Calculated properties

Within the RPA on formation and cohesion (on r2SCAN's orbitals), Mg2ZnP2 (P3m1) is found to have a formation energy by the RPA of -0.67 eV per atom and a cohesive energy by the RPA of 2.77 eV per atom.